Calculated properties

Calculations on an isolated pair of neutral K and Kr atoms (lowest electronic state found, relative to the separate atoms) with scalar-relativistic MP2 (remark: not checked against measurements) yield a pair interaction energy at an interatomic distance of 0.9 Å of 206.8 eV, a pair interaction energy at an interatomic distance of 1 Å of 140.5 eV, a pair interaction energy at an interatomic distance of 1.1 Å of 97.32 eV, a pair interaction energy at an interatomic distance of 1.2 Å of 69.61 eV, a pair interaction energy at an interatomic distance of 1.3 Å of 50.82 eV and a pair interaction energy at an interatomic distance of 1.4 Å of 37.70 eV.
With scalar-relativistic Hartree-Fock, we obtain for an isolated neutral Tc–Pt atom pair (most stable electronic state found, E = 0 for the dissociated atoms) (remark: not checked against measurements) a pair interaction energy at an interatomic distance of 0.4 Å of 7647.2 eV, a pair interaction energy at an interatomic distance of 0.45 Å of 5314.5 eV, a pair interaction energy at an interatomic distance of 0.5 Å of 3771.4 eV, a pair interaction energy at an interatomic distance of 0.6 Å of 2050.1 eV, a pair interaction energy at an interatomic distance of 0.7 Å of 1185.0 eV and a pair interaction energy at an interatomic distance of 0.8 Å of 695.6 eV.
With scalar-relativistic MP2, we obtain for an isolated neutral Ca–V atom pair (most stable electronic state found, E = 0 for the dissociated atoms) (remark: not checked against measurements) a pair interaction energy at an interatomic distance of 1.3 Å of 20.04 eV, a pair interaction energy at an interatomic distance of 1.5 Å of 8.497 eV and a pair interaction energy at an interatomic distance of 2.4 Å of 0.310 eV.
Calculations on an isolated neutral Sb–Ir atom pair (most stable electronic state found, E = 0 for the dissociated atoms) with scalar-relativistic Hartree-Fock (remark: not checked against measurements) yield a pair interaction energy at an interatomic distance of 0.4 Å of 8513.3 eV, a pair interaction energy at an interatomic distance of 0.45 Å of 5919.6 eV, a pair interaction energy at an interatomic distance of 0.5 Å of 4256.3 eV, a pair interaction energy at an interatomic distance of 0.6 Å of 2363.0 eV, a pair interaction energy at an interatomic distance of 0.7 Å of 1362.7 eV and a pair interaction energy at an interatomic distance of 0.8 Å of 808.2 eV.
With scalar-relativistic LDA, we obtain for an isolated neutral Tc–Ag atom pair (most stable electronic state found, E = 0 for the dissociated atoms) (remark: not checked against measurements) a pair interaction energy at an interatomic distance of 0.8 Å of 557.4 eV, a pair interaction energy at an interatomic distance of 0.9 Å of 330.4 eV, a pair interaction energy at an interatomic distance of 1 Å of 202.0 eV, a pair interaction energy at an interatomic distance of 1.1 Å of 126.5 eV, a pair interaction energy at an interatomic distance of 1.2 Å of 80.35 eV and a pair interaction energy at an interatomic distance of 1.3 Å of 51.28 eV.
With scalar-relativistic Hartree-Fock, we obtain for the isolated neutral Rb–Rb diatomic system (most stable electronic state found, E = 0 for the dissociated atoms) (remark: not checked against measurements) a pair interaction energy at an interatomic distance of 0.3 Å of 8720.6 eV, a pair interaction energy at an interatomic distance of 0.35 Å of 5889.4 eV, a pair interaction energy at an interatomic distance of 0.4 Å of 4083.2 eV, a pair interaction energy at an interatomic distance of 0.45 Å of 2955.9 eV, a pair interaction energy at an interatomic distance of 0.5 Å of 2212.2 eV and a pair interaction energy at an interatomic distance of 0.6 Å of 1190.3 eV.
Calculations on an isolated neutral Rb–Pb atom pair (most stable electronic state found, E = 0 for the dissociated atoms) with scalar-relativistic LDA (remark: not checked against measurements; lacks spin-orbit coupling, which matters here) yield a pair interaction energy at an interatomic distance of 1.1 Å of 180.0 eV, a pair interaction energy at an interatomic distance of 1.2 Å of 120.7 eV, a pair interaction energy at an interatomic distance of 1.3 Å of 82.29 eV, a pair interaction energy at an interatomic distance of 1.4 Å of 56.73 eV, a pair interaction energy at an interatomic distance of 1.5 Å of 39.36 eV and a pair interaction energy at an interatomic distance of 1.6 Å of 27.40 eV.
With scalar-relativistic PBE0, we obtain for an isolated neutral V–Zn atom pair (most stable electronic state found, E = 0 for the dissociated atoms) (remark: not checked against measurements) a pair interaction energy at an interatomic distance of 0.6 Å of 613.9 eV, a pair interaction energy at an interatomic distance of 0.7 Å of 351.3 eV, a pair interaction energy at an interatomic distance of 0.8 Å of 214.6 eV, a pair interaction energy at an interatomic distance of 0.9 Å of 135.6 eV, a pair interaction energy at an interatomic distance of 1 Å of 86.90 eV and a pair interaction energy at an interatomic distance of 1.1 Å of 55.91 eV.
Calculations on an isolated neutral Al–K atom pair (most stable electronic state found, E = 0 for the dissociated atoms) with scalar-relativistic LDA (remark: not checked against measurements) yield a pair interaction energy at an interatomic distance of 0.4 Å of 1156.5 eV, a pair interaction energy at an interatomic distance of 0.45 Å of 837.9 eV, a pair interaction energy at an interatomic distance of 0.5 Å of 618.8 eV, a pair interaction energy at an interatomic distance of 0.6 Å of 361.9 eV, a pair interaction energy at an interatomic distance of 0.7 Å of 230.1 eV and a pair interaction energy at an interatomic distance of 0.8 Å of 156.6 eV.
Calculations on an isolated neutral He–Xe atom pair (most stable electronic state found, E = 0 for the dissociated atoms) with scalar-relativistic CCSD(T) (remark: the same calculation in r2SCAN missed its lab check on noble gases' repulsion below 80 eV) yield a pair interaction energy at an interatomic distance of 1.6 Å of 5.661 eV, a pair interaction energy at an interatomic distance of 1.8 Å of 3.079 eV, a pair interaction energy at an interatomic distance of 2 Å of 1.629 eV, a pair interaction energy at an interatomic distance of 2.2 Å of 0.838 eV, a pair interaction energy at an interatomic distance of 2.4 Å of 0.417 eV and a pair interaction energy at an interatomic distance of 2.6 Å of 0.199 eV.
Calculations on an isolated neutral He–Ir atom pair (most stable electronic state found, E = 0 for the dissociated atoms) with scalar-relativistic Hartree-Fock (remark: not checked against measurements; lacks spin-orbit coupling, which matters here) yield a pair interaction energy at an interatomic distance of 0.6 Å of 142.9 eV, a pair interaction energy at an interatomic distance of 0.7 Å of 83.04 eV, a pair interaction energy at an interatomic distance of 0.8 Å of 49.69 eV, a pair interaction energy at an interatomic distance of 0.9 Å of 30.16 eV, a pair interaction energy at an interatomic distance of 1 Å of 18.43 eV and a pair interaction energy at an interatomic distance of 1.1 Å of 11.38 eV.
Calculations on an isolated neutral Zn–Tc atom pair (most stable electronic state found, E = 0 for the dissociated atoms) with scalar-relativistic Hartree-Fock (remark: not checked against measurements) yield a pair interaction energy at an interatomic distance of 2.2 Å of 1.808 eV and a pair interaction energy at an interatomic distance of 2.4 Å of 1.095 eV.
With scalar-relativistic r2SCAN, we obtain for an isolated neutral P–Ca atom pair (most stable electronic state found, E = 0 for the dissociated atoms) (remark: not checked against measurements) a pair interaction energy at an interatomic distance of 0.15 Å of 10544.1 eV, a pair interaction energy at an interatomic distance of 0.2 Å of 6046.7 eV, a pair interaction energy at an interatomic distance of 0.25 Å of 3832.4 eV, a pair interaction energy at an interatomic distance of 0.3 Å of 2642.4 eV, a pair interaction energy at an interatomic distance of 0.35 Å of 1843.2 eV and a pair interaction energy at an interatomic distance of 0.4 Å of 1301.1 eV.
With scalar-relativistic LDA, we obtain for an isolated neutral Sb–La atom pair (most stable electronic state found, E = 0 for the dissociated atoms) (remark: not checked against measurements) a pair interaction energy at an interatomic distance of 0.35 Å of 10222.5 eV, a pair interaction energy at an interatomic distance of 0.4 Å of 7109.4 eV, a pair interaction energy at an interatomic distance of 0.45 Å of 5080.2 eV, a pair interaction energy at an interatomic distance of 0.5 Å of 3715.2 eV, a pair interaction energy at an interatomic distance of 0.6 Å of 2031.8 eV and a pair interaction energy at an interatomic distance of 0.7 Å of 1212.0 eV.
Calculations on an isolated pair of neutral Sn and Xe atoms (lowest electronic state found, relative to the separate atoms) with scalar-relativistic PBE0 (remark: not checked against measurements) yield a pair interaction energy at an interatomic distance of 0.8 Å of 774.1 eV, a pair interaction energy at an interatomic distance of 0.9 Å of 494.3 eV, a pair interaction energy at an interatomic distance of 1 Å of 316.8 eV, a pair interaction energy at an interatomic distance of 1.1 Å of 207.2 eV, a pair interaction energy at an interatomic distance of 1.2 Å of 139.1 eV and a pair interaction energy at an interatomic distance of 1.3 Å of 95.60 eV.
Calculations on an isolated neutral La–Au atom pair (most stable electronic state found, E = 0 for the dissociated atoms) with scalar-relativistic MP2 (remark: not checked against measurements) yield a pair interaction energy at an interatomic distance of 1 Å of 345.8 eV, a pair interaction energy at an interatomic distance of 1.1 Å of 215.8 eV, a pair interaction energy at an interatomic distance of 1.2 Å of 136.0 eV, a pair interaction energy at an interatomic distance of 1.3 Å of 86.27 eV, a pair interaction energy at an interatomic distance of 1.4 Å of 54.79 eV and a pair interaction energy at an interatomic distance of 1.5 Å of 34.53 eV.